Calculated properties

crystal; system; method; remark; vertical ionization energy [eV]; adiabatic ionization energy [eV]; adiabatic electron affinity (the anion is in loosely held pieces) [eV]; anion vertical detachment energy (the anion is in loosely held pieces) [eV]
gaseous BH3(AsH3); name: (arsine)trihydridoboron; ωB97M-V//ωB97X-D3(BJ); not checked against measurements; 11.11; 9.53; 0.45; 2.68